DFT results

Within DFT-r2SCAN, EuAg (Pnma, #62) is found to have a modulus of rigidity of 15.4 GPa, a tensile modulus of 40.4 GPa, a Poisson's ratio of 0.31, a mass per unit volume of 7.48 g/cm³, a bulk modulus under hydrostatic loading of 35.6 GPa and a universal elastic anisotropy index of 0.46. hexagonal MnPtGa (P63/mmc) was studied in DFT-r2SCAN, where its gallium 4p occupation number per atom equals 2.6 and its occupied Ga 4p band centre relative to E_F equals -3.98 eV. Within r²SCAN shifted to the HSE06 gap with spin–orbit coupling, Ba₃Bi₂ (P3̄m1, #164) is found to have a calculated blueshift of the absorption onset from the bandgap of 0.24 eV, a threshold energy for direct absorption of 10 per micrometer of 1.27 eV, a direct optical absorption coefficient α at λ = 589 nm of 28 per μm and an ideal solar conversion efficiency of a 0.5 micron thick PV cell without phonon-assisted absorption of 9.6 %. BiPO4 (Pmn21) was studied in DFT-r2SCAN, where its electron effective mass m* equals 0.83 m_0. Within DFT-r2SCAN, YNiGa₃Ge (I4mm, #107) is found to have an ε′(633 nm) of 1.5 and an Im(ε) at 633 nm of 32. Within r²SCAN+U+rVV10, Cs₄KMn₃Br₁₂ (Im3̄m, #229) is found to have a mean atomic volume of 33.0 Å3/atom. perovskite EuScO₃ was studied in DFT-r2SCAN, where its Eu atomic magnetic moment μ(Eu) equals 5.95 μB. Ag₂Au₄Sb (I4/mmm, #139) was studied in DFT-r2SCAN, where its ΔE_f equals 0.06 eV atom⁻¹.